Simulation summary

Q: What does ωB97M(2)//PBE0-D3(BJ) give for gaseous RhCl(PF3)2 (at 10 Pa with 100 Pa N₂ as the bath gas) (remark: not checked against measurements)?
A: The log10 of the equilibrium monomer fraction at 100 °C, per formula unit is -10.6, the log10 of the equilibrium monomer fraction at 200 °C, per formula unit is -6.9, the log10 of the equilibrium monomer fraction at 300 °C, per formula unit is -4.4 and the log10 of the equilibrium monomer fraction at 400 °C, per formula unit is -2.7.

Q: What does ωB97M-V//PBE0-D3(BJ) give for gaseous WCl5 (at 10 Pa with 100 Pa N₂ as the bath gas) (remark: not checked against measurements; spin-orbit coupling is treated only roughly; a ground state's spin is unsure)?
A: The log10 of the equilibrium monomer fraction at 100 °C, per formula unit is 0.0, the log10 of the equilibrium monomer fraction at 200 °C, per formula unit is 0.0, the log10 of the equilibrium monomer fraction at 300 °C, per formula unit is 0.0 and the log10 of the equilibrium monomer fraction at 400 °C, per formula unit is 0.0.

Q: What does CCSD(T)//PBE0-D3(BJ) give for gaseous AlCl3 (10 Pa in 100 Pa of N2) (remark: not checked against measurements)?
A: The log10 of the equilibrium monomer fraction at 100 °C, per formula unit is -2.7, the log10 of the equilibrium monomer fraction at 200 °C, per formula unit is -0.8, the log10 of the equilibrium monomer fraction at 300 °C, per formula unit is 0.0 and the log10 of the equilibrium monomer fraction at 400 °C, per formula unit is 0.0.

Task: estimate the ωB97M(2)//PBE0-D3(BJ) result for gaseous WOF4 (at 10 Pa with 100 Pa N₂ as the bath gas) (remark: not checked against measurements).
Answer: log10 of the equilibrium monomer fraction at 100 °C, per formula unit 0.0, log10 of the equilibrium monomer fraction at 200 °C, per formula unit 0.0, log10 of the equilibrium monomer fraction at 300 °C, per formula unit 0.0 and log10 of the equilibrium monomer fraction at 400 °C, per formula unit 0.0